Relaxed structures from a DFT study of Ni on Ga's site at the perfect basal screw dislocation in GaN (P63mc)

They can include metastable forms and reference structures, such as a clean host or a free molecule. Learned potentials proposed many of the starting structures, and made any amorphous part.

The defect in the dipole's cell (Ga287N288Ni, charge +1, net moment 2 μB), relaxed in r2SCAN:
576
Lattice="16.6421 -15.5336 1.5917 16.5744 15.5336 -1.592 0 0 12.7345" pbc="T T T"
N 23.273 7.428 -0.725
Ga 10.372 8.062 -0.598
N 21.435 4.861 -0.45
N 12.213 7.44 -0.461
Ga 21.436 8.088 -0.544
N 21.436 10.04 -0.507
Ga 12.219 10.653 -0.456
Ga 12.224 5.49 -0.414
Ga 17.745 5.503 -0.352
N 17.742 7.453 -0.424
Ga 15.901 8.086 -0.4
N 15.901 10.036 -0.388
Ga 17.739 10.678 -0.396
N 15.911 4.861 -0.326
N 17.734 12.628 -0.313
Ga 15.898 13.263 -0.273
N 12.208 2.261 -0.193
N 17.739 2.27 -0.183
Ga 15.9 2.911 -0.17
N 15.944 -0.318 0.115
Ga 17.776 0.323 0.073
N 21.471 -0.337 0.164
Ga 12.242 0.316 0.169
Ga 23.259 0.337 0.191
N 3.857 2.275 0.218
Ga 29.75 2.915 0.21
N 17.768 -2.905 0.321
Ga 15.93 -2.269 0.291
N 12.245 -2.918 0.38
Ga 21.469 -2.291 0.431
N 10.431 -0.321 0.369
N 26.014 2.219 0.363
Ga 10.413 -2.264 0.523
N 10.401 -5.5 0.638
Ga 7.609 2.901 0.571
N 7.612 4.851 0.628
Ga 26.051 5.497 0.608
Ga 23.306 -4.881 0.711
N 23.297 -2.926 0.718
Ga 24.201 8.091 0.847
Ga 6.699 -4.842 0.922
Ga 24.226 2.897 0.941
N 24.219 4.843 0.917
N 27.022 -5.522 0.991
N 6.687 -2.89 0.958
Ga 9.444 5.481 0.979
N 9.432 7.434 0.977
Ga 27.042 -2.297 1.139
Ga 20.499 5.513 1.141
N 20.502 7.46 1.06
Ga 13.137 8.078 1.139
N 13.139 10.028 1.142
Ga 20.503 10.682 1.103
N 28.869 -2.933 1.247
Ga 4.851 -2.267 1.175
N 9.395 2.248 1.244
N 13.149 4.856 1.2
N 18.666 4.87 1.247
N 14.978 7.449 1.192
Ga 18.661 8.095 1.161
N 18.663 10.044 1.187
Ga 14.976 10.671 1.207
N 27.076 -0.352 1.328
Ga 6.641 0.352 1.323
N 20.473 2.27 1.312
Ga 14.984 5.499 1.254
N 14.974 12.621 1.303
Ga 18.654 13.268 1.288
N 4.834 -0.318 1.399
N 14.973 2.268 1.436
Ga 13.138 2.909 1.389
Ga 18.645 2.921 1.39
N 32.54 -0.321 1.49
Ga 1.151 0.328 1.499
Ga 28.876 0.314 1.469
N 15.004 -13.264 1.739
N 18.692 -0.319 1.699
Ga 15.003 0.32 1.687
Ga 20.507 0.337 1.688
Ga 18.677 -12.613 1.762
N 13.179 -0.322 1.774
N 28.818 2.261 1.791
N 18.693 -10.663 1.92
Ga 15.012 -10.03 1.924
N 15.008 -2.91 1.897
Ga 13.171 -2.271 1.944
Ga 18.692 -2.271 1.903
Ga 4.792 2.926 1.851
Ga 26.992 2.906 1.945
N 13.174 -10.673 1.983
Ga 20.531 -10.024 2.012
N 15.004 -8.081 1.993
Ga 18.691 -7.441 2.016
N 18.696 -5.49 2.003
Ga 15.006 -4.859 1.989
N 20.532 -2.902 2.025
N 24.332 -0.329 2.045
Ga 9.446 0.32 1.954
N 6.588 2.243 2.035
N 20.531 -8.075 2.113
Ga 13.165 -7.446 2.054
N 13.168 -5.498 2.066
Ga 20.535 -4.858 2.088
N 9.463 -8.088 2.218
Ga 9.471 -4.85 2.242
N 9.462 -2.902 2.155
N 26.993 4.852 2.158
Ga 6.661 5.488 2.21
Ga 24.237 -7.458 2.333
N 24.245 -5.501 2.321
Ga 24.257 -2.266 2.305
N 7.633 -5.49 2.488
Ga 7.64 -2.251 2.538
Ga 23.268 5.509 2.513
N 23.268 7.456 2.458
Ga 26.084 -4.873 2.564
N 23.19 2.258 2.634
N 10.389 4.85 2.609
Ga 10.367 8.076 2.582
Ga 21.43 8.103 2.637
N 26.074 -2.922 2.678
N 21.427 4.887 2.733
N 12.208 7.447 2.723
N 21.435 10.051 2.677
Ga 12.208 10.664 2.725
N 3.917 -2.9 2.766
N 7.689 -0.31 2.757
Ga 10.38 2.905 2.835
Ga 12.222 5.495 2.771
Ga 17.735 5.511 2.832
N 17.737 7.46 2.76
Ga 15.896 8.091 2.784
N 15.896 10.041 2.797
Ga 17.735 10.683 2.788
Ga 29.781 -2.278 2.866
Ga 26.061 0.313 2.891
Ga 21.389 2.943 2.864
N 15.903 4.864 2.859
N 17.726 12.633 2.872
Ga 15.886 13.266 2.913
N 29.787 -0.328 3.049
Ga 3.897 0.341 3.042
N 12.209 2.262 2.992
N 17.721 2.273 3.003
Ga 15.888 2.915 3.015
N 2.071 -0.316 3.068
Ga 31.611 0.322 3.098
N 17.757 -13.259 3.333
Ga 15.929 -12.618 3.344
N 15.923 -0.32 3.298
N 21.435 -0.311 3.347
Ga 17.744 0.327 3.258
Ga 12.245 0.317 3.353
Ga 23.21 0.392 3.361
N 3.857 2.276 3.402
Ga 29.75 2.916 3.388
N 15.934 -10.669 3.503
Ga 17.771 -10.025 3.517
N 17.768 -2.906 3.502
Ga 15.928 -2.27 3.473
N 26.001 2.254 3.524
N 21.461 -10.656 3.605
Ga 12.252 -10.029 3.597
N 17.768 -8.076 3.6
Ga 15.928 -7.443 3.585
N 15.931 -5.493 3.584
Ga 17.769 -4.857 3.584
N 12.246 -2.914 3.563
Ga 21.463 -2.267 3.616
N 10.433 -0.32 3.552
N 12.237 -8.081 3.653
Ga 21.464 -7.441 3.717
N 21.472 -5.485 3.698
Ga 12.244 -4.859 3.662
Ga 10.414 -2.263 3.705
Ga 10.4 -7.437 3.792
N 10.403 -5.489 3.821
Ga 7.61 2.904 3.754
N 7.612 4.854 3.809
Ga 26.057 5.518 3.78
N 23.3 -8.089 3.901
Ga 23.308 -4.839 3.884
N 23.301 -2.875 3.893
Ga 24.204 8.111 4.026
Ga 6.699 -4.838 4.103
N 6.688 -2.886 4.14
Ga 24.214 2.951 4.078
N 24.221 4.888 4.089
N 27.01 -5.503 4.169
Ga 9.443 5.488 4.16
N 9.427 7.445 4.158
N 20.497 7.478 4.244
Ga 27.015 -2.269 4.308
Ga 20.486 5.537 4.319
Ga 13.134 8.086 4.322
Ga 18.655 8.103 4.345
N 13.13 10.038 4.324
Ga 20.501 10.688 4.286
N 28.844 -2.919 4.428
Ga 4.852 -2.266 4.357
N 9.394 2.249 4.428
N 13.149 4.859 4.385
N 18.658 4.878 4.429
Ga 14.982 5.502 4.44
N 14.975 7.454 4.377
N 18.661 10.051 4.369
Ga 14.969 10.677 4.391
N 27.019 -0.32 4.491
Ga 6.643 0.354 4.505
N 20.452 2.286 4.497
N 14.954 12.629 4.488
Ga 18.654 13.27 4.47
N 4.836 -0.316 4.582
Ga 28.836 0.32 4.641
N 14.973 2.27 4.626
Ga 13.138 2.91 4.575
Ga 18.628 2.93 4.572
N 32.517 -0.318 4.681
Ga 1.137 0.328 4.686
N 15.003 -13.264 4.92
Ga 18.676 -12.612 4.948
N 18.658 -0.321 4.876
Ga 15.002 0.321 4.878
Ga 20.456 0.35 4.868
N 13.179 -0.321 4.961
N 28.812 2.267 4.966
Ga 4.792 2.927 5.033
N 18.694 -10.661 5.105
Ga 15.015 -10.029 5.107
N 15.009 -2.908 5.082
Ga 13.171 -2.269 5.129
Ga 18.686 -2.27 5.086
Ga 9.447 0.32 5.138
Ga 26.996 2.926 5.1
N 13.178 -10.672 5.166
Ga 20.531 -10.02 5.194
N 15.006 -8.08 5.176
Ga 13.168 -7.442 5.237
Ga 18.691 -7.44 5.199
N 13.17 -5.495 5.25
N 18.697 -5.488 5.187
Ga 15.007 -4.857 5.173
N 20.532 -2.9 5.207
N 6.589 2.245 5.217
N 20.532 -8.069 5.294
Ga 20.534 -4.853 5.268
N 9.464 -2.895 5.338
N 24.289 -0.283 5.319
N 26.995 4.869 5.332
N 9.466 -8.07 5.397
Ga 9.473 -4.842 5.425
Ga 6.661 5.488 5.39
Ga 24.234 -7.444 5.512
N 24.237 -5.477 5.502
Ga 24.245 -2.217 5.499
N 23.265 7.486 5.637
N 7.635 -5.476 5.671
Ga 26.077 -4.854 5.743
Ga 7.64 -2.25 5.722
N 23.179 2.373 5.745
Ga 23.261 5.55 5.678
N 10.388 4.851 5.79
Ga 10.366 8.078 5.761
Ga 21.424 8.112 5.823
N 3.917 -2.896 5.948
N 26.058 -2.899 5.859
N 7.69 -0.308 5.941
N 21.421 4.925 5.91
N 12.206 7.449 5.905
N 17.739 7.461 5.947
N 21.432 10.058 5.861
Ga 12.202 10.673 5.91
Ga 29.756 -2.272 6.05
Ga 10.379 2.906 6.018
Ga 21.372 2.994 6.023
N 15.908 4.864 6.044
Ga 12.221 5.496 5.954
Ga 17.74 5.512 6.021
Ga 15.897 8.092 5.968
N 15.897 10.043 5.977
Ga 17.736 10.684 5.972
Ga 26.013 0.347 6.07
N 17.727 12.634 6.053
Ga 15.889 13.266 6.09
N 2.071 -0.314 6.247
N 29.725 -0.32 6.244
Ga 3.897 0.341 6.223
N 12.207 2.263 6.177
N 17.73 2.273 6.196
Ga 15.894 2.914 6.204
Ga 31.575 0.32 6.288
N 17.75 -13.259 6.518
Ga 15.919 -12.621 6.531
N 15.931 -0.318 6.489
N 21.384 -0.311 6.487
Ga 12.244 0.318 6.539
Ga 17.757 0.325 6.458
Ga 23.077 0.558 6.475
N 3.856 2.276 6.584
Ga 29.729 2.909 6.576
N 15.931 -10.671 6.689
Ga 17.768 -10.027 6.701
N 12.248 -2.912 6.748
N 17.767 -2.905 6.687
Ga 15.928 -2.268 6.659
N 10.433 -0.32 6.738
N 26.017 2.281 6.682
N 21.461 -10.656 6.786
Ga 12.257 -10.025 6.777
N 12.24 -8.077 6.836
N 17.766 -8.078 6.782
Ga 15.926 -7.443 6.769
N 15.93 -5.494 6.768
Ga 12.246 -4.857 6.847
Ga 17.767 -4.856 6.768
Ga 21.451 -2.25 6.798
Ga 21.464 -7.442 6.899
N 21.476 -5.48 6.88
Ga 10.414 -2.263 6.891
Ga 7.609 2.903 6.936
Ga 10.406 -7.427 6.973
N 10.405 -5.482 7.005
N 7.611 4.854 6.992
Ga 26.08 5.542 6.959
N 23.3 -8.088 7.079
Ga 23.307 -4.843 7.073
N 23.312 -2.83 7.111
Ga 24.286 3.064 7.124
N 24.233 4.957 7.249
Ga 24.204 8.102 7.218
N 27.005 -5.497 7.347
Ga 6.699 -4.837 7.289
N 6.688 -2.885 7.324
Ga 9.443 5.484 7.343
N 9.43 7.441 7.339
N 20.502 7.472 7.436
Ga 4.852 -2.266 7.541
Ga 26.978 -2.264 7.496
Ga 20.5 5.531 7.515
Ga 13.136 8.083 7.502
Ga 18.659 8.101 7.532
N 13.136 10.035 7.498
Ga 20.502 10.688 7.473
N 28.816 -2.903 7.618
N 9.393 2.249 7.611
N 13.15 4.858 7.566
N 18.674 4.868 7.615
Ga 14.984 5.501 7.624
N 14.977 7.452 7.559
N 18.662 10.049 7.552
Ga 14.975 10.674 7.572
N 26.871 -0.309 7.737
Ga 6.642 0.353 7.689
N 20.494 2.261 7.676
N 14.967 12.625 7.666
Ga 18.654 13.27 7.652
N 4.835 -0.316 7.764
N 32.523 -0.318 7.847
N 14.974 2.269 7.811
Ga 13.139 2.909 7.759
Ga 18.655 2.915 7.761
Ga 1.139 0.328 7.862
Ga 28.777 0.315 7.851
N 14.985 -13.265 8.107
Ga 18.674 -12.613 8.13
N 13.181 -0.321 8.146
N 18.697 -0.32 8.073
Ga 15.005 0.321 8.065
Ga 20.536 0.306 8.097
N 28.783 2.258 8.159
Ga 4.791 2.925 8.216
N 18.692 -10.663 8.288
Ga 15.008 -10.033 8.293
N 15.009 -2.909 8.268
Ga 13.172 -2.269 8.314
Ga 18.688 -2.272 8.271
Ga 9.446 0.32 8.322
Ga 26.963 2.907 8.305
N 13.168 -10.677 8.353
Ga 20.529 -10.025 8.375
N 15.003 -8.083 8.361
Ga 13.165 -7.444 8.424
Ga 18.687 -7.445 8.382
N 13.168 -5.497 8.435
N 18.692 -5.494 8.37
Ga 15.007 -4.859 8.358
N 20.526 -2.916 8.379
N 23.523 0.953 8.426
N 6.588 2.245 8.4
N 20.529 -8.075 8.471
Ga 20.529 -4.866 8.451
N 9.463 -2.899 8.524
N 26.977 4.848 8.522
N 9.474 -8.057 8.58
Ga 9.473 -4.848 8.613
Ga 6.66 5.483 8.575
Ga 24.234 -7.461 8.692
N 24.238 -5.492 8.683
Ga 24.22 -2.406 8.783
N 23.34 2.289 8.781
N 23.27 7.451 8.831
N 7.633 -5.482 8.859
Ga 26.084 -4.889 8.937
Ga 7.64 -2.251 8.907
Ga 23.284 5.506 8.887
Ga 10.371 8.063 8.947
N 10.39 4.848 8.973
Ga 21.434 8.103 9.011
N 21.435 10.05 9.045
N 3.918 -2.896 9.133
N 26.06 -2.912 9.065
N 7.689 -0.309 9.125
N 21.454 4.858 9.093
Ga 12.223 5.492 9.137
N 12.212 7.444 9.087
N 17.741 7.454 9.129
Ga 12.22 10.656 9.093
Ga 29.773 -2.273 9.227
Ga 10.379 2.904 9.2
Ga 21.391 2.923 9.212
N 15.912 4.861 9.226
Ga 17.745 5.504 9.203
Ga 15.9 8.088 9.151
N 15.9 10.038 9.16
Ga 17.738 10.681 9.156
N 17.732 12.631 9.237
Ga 15.894 13.265 9.273
N 2.071 -0.315 9.426
N 29.765 -0.323 9.395
Ga 3.897 0.34 9.405
N 12.207 2.262 9.359
N 17.738 2.268 9.376
Ga 15.901 2.911 9.385
Ga 26.054 0.332 9.456
Ga 31.6 0.322 9.453
Ga 17.771 0.32 9.639
N 17.748 -13.26 9.699
Ga 15.917 -12.62 9.71
N 21.528 -0.38 9.688
N 15.94 -0.32 9.673
Ga 12.243 0.317 9.722
Ga 15.931 -2.27 9.843
N 3.856 2.275 9.768
Ga 29.732 2.912 9.757
N 15.929 -10.672 9.871
Ga 17.767 -10.03 9.885
N 12.246 -2.915 9.932
N 17.77 -2.907 9.874
N 10.432 -0.321 9.922
Ni 23.558 -0.133 9.912
N 26.014 2.246 9.927
N 21.459 -10.657 9.97
Ga 12.245 -10.034 9.967
N 12.234 -8.086 10.022
N 17.765 -8.08 9.967
Ga 15.926 -7.445 9.953
N 15.93 -5.495 9.951
Ga 12.243 -4.861 10.032
Ga 17.768 -4.858 9.953
Ga 21.439 -2.298 9.986
Ga 21.453 -7.463 10.084
N 21.453 -5.511 10.066
Ga 10.413 -2.264 10.075
Ga 7.609 2.901 10.12
Ga 10.399 -7.44 10.17
N 10.402 -5.492 10.194
N 7.612 4.852 10.176
Ga 26.038 5.472 10.155
N 23.299 -8.093 10.263
Ga 23.291 -4.924 10.277
N 23.265 -2.968 10.322
Ga 24.203 8.092 10.406
N 27.021 -5.515 10.529
Ga 6.7 -4.839 10.474
N 6.688 -2.888 10.509
Ga 24.21 2.818 10.499
N 24.199 4.785 10.452
Ga 9.446 5.478 10.529
N 9.437 7.431 10.526
N 20.506 7.451 10.611
Ga 4.851 -2.267 10.725
Ga 27.044 -2.287 10.704
N 13.151 4.855 10.75
Ga 20.51 5.505 10.697
N 14.98 7.447 10.743
Ga 13.139 8.076 10.688
Ga 18.664 8.092 10.713
N 13.142 10.025 10.688
N 18.665 10.042 10.736
Ga 20.504 10.683 10.656
N 28.866 -2.931 10.796
N 9.393 2.248 10.794
N 20.51 2.255 10.848
N 18.678 4.862 10.796
Ga 14.986 5.497 10.806
Ga 14.98 10.669 10.757
Ga 18.656 13.268 10.837
N 4.834 -0.317 10.948
N 27.106 -0.349 10.913
Ga 6.642 0.352 10.873
Ga 13.14 2.908 10.94
Ga 18.665 2.91 10.939
N 14.981 12.619 10.852
N 32.53 -0.319 11.027
Ga 1.145 0.328 11.044
Ga 28.895 0.32 11.031
N 14.976 2.267 10.99
N 18.73 -0.317 11.247
Ga 15.006 0.319 11.244
Ga 20.583 0.309 11.213
N 14.989 -13.265 11.287
Ga 18.674 -12.615 11.312
N 13.182 -0.323 11.328
N 28.814 2.263 11.347
Ga 4.792 2.924 11.401
N 13.168 -10.677 11.534
N 18.691 -10.665 11.471
Ga 15.008 -10.033 11.475
N 15.003 -8.083 11.544
Ga 15.006 -4.86 11.541
N 15.009 -2.91 11.45
Ga 13.171 -2.272 11.497
Ga 18.693 -2.269 11.457
Ga 9.445 0.319 11.505
Ga 26.988 2.902 11.523
Ga 20.528 -10.03 11.563
Ga 13.164 -7.448 11.606
Ga 18.687 -7.447 11.567
N 13.169 -5.5 11.618
N 18.69 -5.497 11.555
Ga 20.527 -4.871 11.643
N 20.522 -2.921 11.584
N 6.589 2.243 11.584
N 20.527 -8.082 11.663
N 9.461 -2.901 11.708
N 24.428 -0.441 11.664
N 26.983 4.844 11.714
N 9.457 -8.105 11.768
Ga 9.471 -4.849 11.797
Ga 6.661 5.48 11.762
Ga 24.239 -7.476 11.885
N 24.252 -5.521 11.877
Ga 24.29 -2.355 11.905
N 7.633 -5.49 12.042
Ga 26.099 -4.904 12.122
Ga 7.639 -2.251 12.091
Ga 23.276 5.472 12.067
N 26.11 -2.963 12.24
N 23.218 2.211 12.193
N 10.39 4.847 12.159
N 3.919 -2.901 12.317
N 7.688 -0.31 12.309
Ga 29.79 -2.281 12.417
Ga 10.379 2.902 12.385
Ga 21.414 2.914 12.417
Ga 26.111 0.269 12.504
N 2.073 -0.316 12.612
N 29.807 -0.332 12.6
Ga 3.898 0.34 12.59
Ga 31.626 0.321 12.649
N 17.752 -13.26 12.883
Ga 15.921 -12.62 12.892
N 15.93 -10.671 13.053
Ga 12.246 -10.034 13.149
Ga 17.768 -10.028 13.069
Ga 15.927 -7.444 13.136
N 15.93 -5.495 13.135
Ga 17.767 -4.857 13.136
N 21.46 -10.66 13.156
N 12.234 -8.086 13.204
N 17.766 -8.079 13.153
N 21.467 -5.501 13.25
Ga 12.241 -4.864 13.214
Ga 10.395 -7.451 13.345
Ga 21.461 -7.454 13.269
N 23.3 -8.099 13.453
